First-principles data

| Formula | Theory | Interfacial energy γ [J m⁻²] |
|---|---|---|
| Ca in contact with CdTe(110) | DFT-r2SCAN | -4.04 |
| NbC in contact with BeTe(001) | DFT-r2SCAN | 1.10 |
| W in contact with GaAs(110) | DFT-r2SCAN | 1.90 |
| TiSi in contact with CdZnTe2(001) | DFT-r2SCAN | 0.766 |
| PtSi in contact with CdTe(001) | DFT-r2SCAN | 0.849 |
| Zr5Si3 on CdTe(001) | DFT-r2SCAN | 0.317 |
| Ca on BAs(001) | DFT-r2SCAN | -2.12 |
| Mo3Si on BeTe(110) | DFT-r2SCAN | 1.90 |
| YSb on AlSb(001) | DFT-r2SCAN | 0.561 |
| RhSi in contact with BeTe(001) | DFT-r2SCAN | 1.54 |
| NiGe in contact with ZnTe(110) | DFT-r2SCAN | 1.12 |
| Zn in contact with InAlP2(110) | DFT-r2SCAN | 0.593 |